| crystal | symmetry | theory | result |
|---|---|---|---|
| Sr₃Ga₉Al₂ | Immm | r²SCAN | field gradient Vzz (Al) -1.21 ×10²¹ V/m²; field gradient's asymmetry (Al) 0.92; quadrupole coupling size (Al) 4.29 MHz; highest NQR line (Al) 1.15 MHz |
| Hf3Zr4 | P63/m | r²SCAN | field gradient Vzz (Hf) 7.99 ×10²¹ V/m²; field gradient's asymmetry (Hf) 0.22; quadrupole coupling size (Hf) 651 MHz; highest NQR line (Hf) 139 MHz |
| RbTlMgF₆ | Imma | r²SCAN | field gradient Vzz (Rb) -1.79 ×10²¹ V/m²; field gradient's asymmetry (Rb) 0.91; quadrupole coupling size (Rb) 5.79 MHz; highest NQR line (Rb) 3.27 MHz; field gradient Vzz (Tl) -16.0 ×10²¹ V/m²; field gradient's asymmetry (Tl) 0.41 |
| La₂NiAgC | P4/mmm | r²SCAN | field gradient Vzz (La) -28.4 ×10²¹ V/m²; field gradient's asymmetry (La) 0.18; quadrupole coupling size (La) 141 MHz; highest NQR line (La) 30.2 MHz; field gradient Vzz (Ni) -5.62 ×10²¹ V/m²; field gradient's asymmetry (Ni) 0.00 |
| Sc₆In₅Sn | Immm | r²SCAN | field gradient Vzz (Sn) -15.9 ×10²¹ V/m²; field gradient's asymmetry (Sn) 0.04 |
| Cu3AsSe2S2 | C2 | r²SCAN | field gradient Vzz (As) 2.29 ×10²¹ V/m²; field gradient's asymmetry (As) 0.81; quadrupole coupling size (As) 17.2 MHz; highest NQR line (As) 9.50 MHz; field gradient Vzz (Se) 42.7 ×10²¹ V/m²; field gradient's asymmetry (Se) 0.05 |
| MoCrPd₆ | P4/mmm | r²SCAN | field gradient Vzz (Cr) -1.18 ×10²¹ V/m²; field gradient's asymmetry (Cr) 0.00; quadrupole coupling size (Cr) 4.26 MHz; highest NQR line (Cr) 2.13 MHz |
| CsBa2ReO6 | R-3 | r²SCAN | field gradient Vzz (Cs) 13.2 ×10²¹ V/m²; field gradient's asymmetry (Cs) 0.00; quadrupole coupling size (Cs) 1.09 MHz; highest NQR line (Cs) 0.234 MHz; field gradient Vzz (Ba) 9.28 ×10²¹ V/m²; field gradient's asymmetry (Ba) 0.00 |
| SnGeMoO₆ | P4₂nm | r²SCAN | field gradient Vzz (Mo) -15.4 ×10²¹ V/m²; field gradient's asymmetry (Mo) 0.61; quadrupole coupling size (Mo) 8.20 MHz; highest NQR line (Mo) 2.31 MHz |
| Zr₂SnN | P6₃/mmc | r²SCAN | field gradient Vzz (N) -0.04 ×10²¹ V/m² |
| Rb₂Pb(OH)₆ | R-3 | r²SCAN | field gradient Vzz (Rb) -2.41 ×10²¹ V/m²; field gradient's asymmetry (Rb) 0.00; quadrupole coupling size (Rb) 7.79 MHz; highest NQR line (Rb) 3.89 MHz; field gradient Vzz (Pb) -5.77 ×10²¹ V/m²; field gradient's asymmetry (Pb) 0.00 |
| Nd₂Mn₃Cu₉P₇ | P-6 | r²SCAN | field gradient Vzz (Mn) -1.37 ×10²¹ V/m²; field gradient's asymmetry (Mn) 0.50; quadrupole coupling size (Mn) 11.0 MHz; highest NQR line (Mn) 3.15 MHz |
| Y₁₀Si₃Sb₃ | P-62m | r²SCAN | field gradient Vzz (Si) 2.57 ×10²¹ V/m²; field gradient's asymmetry (Si) 0.20; field gradient Vzz (Sb) 9.58 ×10²¹ V/m²; field gradient's asymmetry (Sb) 0.25; quadrupole coupling size (Sb) 126 MHz; highest NQR line (Sb) 37.3 MHz |
| Sc₄NbN₅ | Immm | r²SCAN | field gradient Vzz (Nb) 2.68 ×10²¹ V/m²; field gradient's asymmetry (Nb) 0.95; quadrupole coupling size (Nb) 20.8 MHz; highest NQR line (Nb) 3.20 MHz |
| Ni2In-type MnPtGa | - | r²SCAN | field gradient Vzz (Mn) -0.95 ×10²¹ V/m²; field gradient's asymmetry (Mn) 0.00; quadrupole coupling size (Mn) 7.57 MHz; highest NQR line (Mn) 2.27 MHz; field gradient Vzz (Ga) 9.97 ×10²¹ V/m²; field gradient's asymmetry (Ga) 0.00 |
| Cs₂RbPaF₈ | I-4m2 | r²SCAN | field gradient Vzz (F) 5.05 ×10²¹ V/m²; field gradient's asymmetry (F) 0.05 |
| La₁₀Sn₃Bi₃ | P-62m | r²SCAN | field gradient Vzz (Sn) 7.88 ×10²¹ V/m²; field gradient's asymmetry (Sn) 0.70; field gradient Vzz (Bi) 16.7 ×10²¹ V/m²; field gradient's asymmetry (Bi) 0.28; quadrupole coupling size (Bi) 171 MHz; highest NQR line (Bi) 28.3 MHz |
| SrEuO(BO3) | Pnma | r²SCAN | field gradient Vzz (Sr) -9.15 ×10²¹ V/m²; field gradient's asymmetry (Sr) 0.08; quadrupole coupling size (Sr) 67.4 MHz; highest NQR line (Sr) 11.2 MHz; field gradient Vzz (B) 2.68 ×10²¹ V/m²; field gradient's asymmetry (B) 0.01 |
| Pu₂SnCl₈ | C2/m | r2SCAN+rVV10 | field gradient Vzz (Sn) 7.97 ×10²¹ V/m²; field gradient's asymmetry (Sn) 0.02 |
| La3CoSiS7 | P63 | r²SCAN | field gradient Vzz (La) -9.44 ×10²¹ V/m²; field gradient's asymmetry (La) 0.91; quadrupole coupling size (La) 47.0 MHz; highest NQR line (La) 9.18 MHz; field gradient Vzz (Co) -1.05 ×10²¹ V/m²; field gradient's asymmetry (Co) 0.00 |
| YAu₄GaAl₂ | R-3m | r²SCAN | field gradient Vzz (Y) 1.48 ×10²¹ V/m²; field gradient's asymmetry (Y) 0.00; field gradient Vzz (Ga) 1.49 ×10²¹ V/m²; field gradient's asymmetry (Ga) 0.00; quadrupole coupling size (Ga) 6.15 MHz; highest NQR line (Ga) 3.07 MHz |
| LiTlSnS₂ | C2/m | r2SCAN+rVV10 | field gradient Vzz (Sn) -15.3 ×10²¹ V/m²; field gradient's asymmetry (Sn) 0.16 |
| (HPOCl₃)(AsF₆) | Pnma | r2SCAN+rVV10 | field gradient Vzz (H) 2.43 ×10²¹ V/m²; field gradient's asymmetry (H) 0.14; quadrupole coupling size (H) 0.168 MHz; highest NQR line (H) 0.131 MHz; field gradient Vzz (As) 3.14 ×10²¹ V/m²; field gradient's asymmetry (As) 0.15 |
| BiCoTeO6 | P-31c | r2SCAN+U | field gradient Vzz (Bi) -15.2 ×10²¹ V/m²; field gradient's asymmetry (Bi) 0.00; quadrupole coupling size (Bi) 156 MHz; highest NQR line (Bi) 25.9 MHz; field gradient Vzz (Co) -0.26 ×10²¹ V/m²; field gradient's asymmetry (Co) 0.00 |